Experiment gives unstrained AgCl (Fm-3m) a static permittivity of 11.2 (293 K, at 10 kHz). Within PBE, B1 AgCl (on the lattice of NaCl) is found to have a static permittivity of 21.5.
Within PBEsol, MgZnO2 in P3m1 is found to have a static permittivity of 7.6.
As measured, unstrained ZnTe (zincblende, F-43m) has a static permittivity of 10.4. Within PBE, hexagonal ZnTe in P6₃mc (+2.4% biaxial strain in the (0001) plane) (remark: doubtful) is found to have a static permittivity of 12.4.
LaAgO2 in P63/mmc (at 20 GPa) was studied in PBE, where its static permittivity equals 9.9.